Simulation summary

With PBEsol, we obtain for ZnGaAlSe4 (I-4, no. 82) (lattice fixed to that of ZnGaAlS4) a calculated band gap of 1.9 eV. Calculations on Ge4Si5C3 (P3m1, no. 156) ((0001) plane strained biaxially by +0.8%) with r²SCAN-L yield a density of states within about 0.4 eV of the Fermi level of 0.097 states/eV per atom. Calculations on BaCaZnP2 (Cmc2_1, no. 36) with HSE06 yield a calculated band gap of 1.3 eV. With EAM (force field), we obtain for Ta7Ni (Im-3m, no. 229) a volume of 17 Å³ per atom. With HSE06, we obtain for Cd3S2Se (P6_3mc, no. 186) (at 2 gigapascals) an onset of strong absorption (10 per μm) of 3.514 eV, a reflectance at 589 nm of 19.66 %, a refractive index at 589 nm of 2.585, an extinction coefficient at 589 nm of 0.135, a refractive index at 193 nm of 2.439 and an extinction coefficient at 193 nm of 1.333. Calculations on Mg2SnSiN4 (I-42m, no. 121) (uniaxially strained by -0.5% along [001]) with HSE06 yield an onset of strong absorption (10 per μm) of 4.738 eV, a reflectance at 589 nm of 13.37 %, a refractive index at 589 nm of 2.153, an extinction coefficient at 589 nm of 0.000, a refractive index at 193 nm of 2.441 and an extinction coefficient at 193 nm of 1.039. Calculations on PdAgCuSe4 (Imma, no. 74) with r²SCAN yield a density of 6.535 g/cm³, a mean distance to the nearest neighbour of 2.482 Å, a lattice constant a of 7.057 Å, a lattice constant b of 7.450 Å, a lattice constant c of 11.48 Å and a mean distance from the Se site to its first shell of neighbours of 2.508 Å. Calculations on MgCu2PbSe4 (I-4) with PET-OMAD-S (machine-learned potential) yield a formation energy of -0.4 eV per atom.